wurtzite zinc oxide [P6₃mc], (Va_Zn + Cu_Zn) complex, charge +1, spin 2, about C1 symmetry, nucleus: Cu with 4 O at 1.82 to 1.94 Å, part of the defect and with the most spin | PBEsol on HSE06 geometries (remark: transition-metal guests' couplings missed their lab check; the ground state is unsure; sensitive to the k-mesh; the orbital term is left out, and may be large) | axial hyperfine parameter b of copper-63 (A∥ = a_iso + 2b): 21.6 MHz
alpha-alumina, Cuᵢ, charge +3, spin 1, about S6 symmetry, nucleus: Cu with 6 O at 1.92 Å, part of the defect and with the most spin | DD-PBE0 on HSE06 geometries (remark: transition-metal guests' couplings missed their lab check; the orbital term is left out, and may be large) | axial hyperfine parameter b of copper-63 (A∥ = a_iso + 2b): -8.65 MHz
diamond cubic silicon [Fd3̄m], Cu_Si, charge +1, spin 1, about C3v symmetry, nucleus: Cu with 4 Si at 2.35 to 2.42 Å, part of the defect and with the most spin | DD-PBE0 on HSE06 geometries (remark: transition-metal guests' couplings missed their lab check; the ground state is unsure; the orbital term is left out, and may be large) | axial hyperfine parameter b of copper-63 (A∥ = a_iso + 2b): -28.2 MHz